DFT (r2SCAN) gives the (11-20) surface plane of K2Na2CdSbAs (R3m) a surface energy per unit area of 0.28 J m⁻².
DFT (r2SCAN) predicts that the (001) surface plane of Pb2Ta2O7 (Ima2) has a surface energy per unit area of 0.96 J m⁻².
DFT (r2SCAN) predicts that the (331) surface plane of FePd6Au (Fm-3m) has a surface energy per unit area of 1.63 J m⁻².
DFT (r2SCAN) predicts that the (110) surface plane of Ni2Pd4CuAu (P4/mmm) has a surface energy per unit area of 1.64 J m⁻².